First-principles data

We ran GGA-PBE on villiaumite (NaF) (+1% biaxial strain in the (001) plane) and found that its computed band gap E_g is 5.94 eV. When unstrained NaF (Fm-3m) is measured, the band gap is 11.5 eV (approximate).